Simulation summary

[r²SCAN] Si-site Al at the coincidence heterointerface of CoSi2(111) and cubic (3C) SiC(111) with both surfaces terminated by Si, ground-state solute site, one solute per 1.10 nm² of interface, lattice-matched at 9:13 surface cells with a 13.9° twist, SiC strained by 1.5% and 1.5% (remark: an idealized interface, with no sites tried inside the SiC): shortest Al-Co distance from the solute = 2.41 Å, shortest Al-Si distance from the solute = 2.61 Å, Bader charge of the Al solute = 2.21 e, Voronoi volume of the Al solute = 13.9 Å³